compound  symmetry  system  experimental value  functional  result
CdI2-type HfSe2  -  -  band gap 1.1 eV  PBE+D3(BJ)  calculated max. energy gap near E_F 0.242 eV; calculated E_LUMO − E_HOMO 0.242 eV
Hf1 N1 Ti1  Cmmm, #65  (100) surface, thickness t = 10.4 Å  -  r²SCAN  work function Φ 3.63 eV